DFT results

At the r2SCAN level, double perovskite strontium copper tungstate shows a root-mean-square displacement of Sr along one axis at 0 K of 0.042 Å, a root-mean-square displacement of Cu along one axis at 0 K of 0.039 Å, a root-mean-square displacement of W along one axis at 0 K of 0.027 Å and a root-mean-square displacement of O along one axis at 0 K of 0.060 Å. According to r2SCAN, Nb3Sb2Te5 (I-43m) has a root-mean-square displacement of Nb along one axis at 0 K of 0.032 Å, a root-mean-square displacement of Sb along one axis at 0 K of 0.034 Å and a root-mean-square displacement of Te along one axis at 0 K of 0.033 Å. At the r2SCAN level, CrB-type ScGa shows a root-mean-square displacement of Sc along one axis at 0 K of 0.048 Å and a root-mean-square displacement of Ga along one axis at 0 K of 0.042 Å. At the r²SCAN+U level, Ba2CoReO6 (barium cobalt rhenium oxide) (Fm-3m, No. 225) shows a root-mean-square displacement of Ba along one axis at 0 K of 0.035 Å, a root-mean-square displacement of Co along one axis at 0 K of 0.041 Å, a root-mean-square displacement of Re along one axis at 0 K of 0.027 Å and a root-mean-square displacement of O along one axis at 0 K of 0.059 Å. At the r2SCAN level, ullmannite-type BiIrTe shows a root-mean-square displacement of Bi along one axis at 0 K of 0.028 Å, a root-mean-square displacement of Ir along one axis at 0 K of 0.028 Å and a root-mean-square displacement of Te along one axis at 0 K of 0.031 Å. At the r2SCAN level, KOH·H2O (P21/c) shows a root-mean-square displacement of K along one axis at 0 K of 0.065 Å, a root-mean-square displacement of O along one axis at 0 K of 0.079 Å and a root-mean-square displacement of H along one axis at 0 K of 0.132 Å. According to r2SCAN, Na2S2O6·2H2O (Pnma, No. 62) has a root-mean-square displacement of Na along one axis at 0 K of 0.071 Å, a root-mean-square displacement of H along one axis at 0 K of 0.149 Å, a root-mean-square displacement of S along one axis at 0 K of 0.049 Å and a root-mean-square displacement of O along one axis at 0 K of 0.072 Å. According to r2SCAN, calcium zirconium oxide (R-3, No. 148) has a root-mean-square displacement of Ca along one axis at 0 K of 0.046 Å, a root-mean-square displacement of Zr along one axis at 0 K of 0.033 Å and a root-mean-square displacement of O along one axis at 0 K of 0.056 Å. At the r²SCAN+rVV10 level, InGaAlSb3 (indium gallium aluminum antimonide) (Imm2, No. 44) shows a root-mean-square displacement of In along one axis at 0 K of 0.043 Å, a root-mean-square displacement of Ga along one axis at 0 K of 0.046 Å, a root-mean-square displacement of Al along one axis at 0 K of 0.055 Å and a root-mean-square displacement of Sb along one axis at 0 K of 0.040 Å. At the r2SCAN level, ZnMn2S4 (zinc manganese sulfide) (Fd-3m, No. 227) shows a root-mean-square displacement of Zn along one axis at 0 K of 0.047 Å, a root-mean-square displacement of Mn along one axis at 0 K of 0.046 Å and a root-mean-square displacement of S along one axis at 0 K of 0.054 Å. According to r²SCAN+rVV10, CsTmS2 (cesium thulium sulfide) (R-3m, No. 166) has a root-mean-square displacement of Cs along one axis at 0 K of 0.045 Å, a root-mean-square displacement of Tm along one axis at 0 K of 0.034 Å and a root-mean-square displacement of S along one axis at 0 K of 0.051 Å. At the r2SCAN level, BaP10 (Cmc21) shows a root-mean-square displacement of Ba along one axis at 0 K of 0.047 Å and a root-mean-square displacement of P along one axis at 0 K of 0.053 Å. At the r²SCAN+U level, MgNiMn3O8 (R-3m) shows a root-mean-square displacement of Mg along one axis at 0 K of 0.051 Å, a root-mean-square displacement of Ni along one axis at 0 K of 0.040 Å, a root-mean-square displacement of Mn along one axis at 0 K of 0.035 Å and a root-mean-square displacement of O along one axis at 0 K of 0.050 Å. At the r2SCAN level, TiRuSi (Pnma) shows a root-mean-square displacement of Ti along one axis at 0 K of 0.045 Å, a root-mean-square displacement of Ru along one axis at 0 K of 0.032 Å and a root-mean-square displacement of Si along one axis at 0 K of 0.046 Å. According to r2SCAN, monoclinic double perovskite strontium yttrium niobate has a root-mean-square displacement of Sr along one axis at 0 K of 0.042 Å, a root-mean-square displacement of Y along one axis at 0 K of 0.034 Å, a root-mean-square displacement of Nb along one axis at 0 K of 0.031 Å and a root-mean-square displacement of O along one axis at 0 K of 0.060 Å. According to r2SCAN, Y6MnSn2S14 (P3) has a root-mean-square displacement of Y along one axis at 0 K of 0.043 Å, a root-mean-square displacement of Mn along one axis at 0 K of 0.050 Å, a root-mean-square displacement of Sn along one axis at 0 K of 0.038 Å and a root-mean-square displacement of S along one axis at 0 K of 0.052 Å. According to r²SCAN+U, orthorhombic neodymium cobaltate has a root-mean-square displacement of Nd along one axis at 0 K of 0.031 Å, a root-mean-square displacement of Co along one axis at 0 K of 0.033 Å and a root-mean-square displacement of O along one axis at 0 K of 0.054 Å. At the r²SCAN+U level, BaGdFe2O5 (barium gadolinium iron oxide) (Pmma, No. 51) shows a root-mean-square displacement of Ba along one axis at 0 K of 0.038 Å, a root-mean-square displacement of Gd along one axis at 0 K of 0.033 Å, a root-mean-square displacement of Fe along one axis at 0 K of 0.039 Å and a root-mean-square displacement of O along one axis at 0 K of 0.060 Å. At the r2SCAN level, CaMgVO4F (C2/c) shows a root-mean-square displacement of Ca along one axis at 0 K of 0.056 Å, a root-mean-square displacement of Mg along one axis at 0 K of 0.051 Å, a root-mean-square displacement of V along one axis at 0 K of 0.038 Å, a root-mean-square displacement of O along one axis at 0 K of 0.061 Å and a root-mean-square displacement of F along one axis at 0 K of 0.059 Å. At the r2SCAN level, antifluorite Na2S (Fm-3m) shows a root-mean-square displacement of Na along one axis at 0 K of 0.070 Å and a root-mean-square displacement of S along one axis at 0 K of 0.057 Å. At the r2SCAN level, Mn2GaGe (I4mm) shows a root-mean-square displacement of Mn along one axis at 0 K of 0.044 Å, a root-mean-square displacement of Ga along one axis at 0 K of 0.044 Å and a root-mean-square displacement of Ge along one axis at 0 K of 0.043 Å. At the r²SCAN+rVV10 level, CdSc2Se4 (cadmium scandium selenide) (Fd-3m, No. 227) shows a root-mean-square displacement of Cd along one axis at 0 K of 0.044 Å, a root-mean-square displacement of Sc along one axis at 0 K of 0.050 Å and a root-mean-square displacement of Se along one axis at 0 K of 0.043 Å. According to r²SCAN+rVV10, Th3Sb4 (thorium antimonide) (I-43d, No. 220) has a root-mean-square displacement of Th along one axis at 0 K of 0.031 Å and a root-mean-square displacement of Sb along one axis at 0 K of 0.036 Å. According to r2SCAN, AlSnSbO6 (P-31c) has a root-mean-square displacement of Al along one axis at 0 K of 0.042 Å, a root-mean-square displacement of Sn along one axis at 0 K of 0.029 Å, a root-mean-square displacement of Sb along one axis at 0 K of 0.027 Å and a root-mean-square displacement of O along one axis at 0 K of 0.050 Å.